O4Se2SrV2 in P-1 | r²SCAN+U (remark: the magnetic order is undecided) | max. atomic moment 1.58 Bohr magnetons | μ0M 0.12 T | magnitude of the spin polarisation of the Fermi-level density of states 22 % | min(E_non-FM) − EFM 0.0 meV per magnetic atom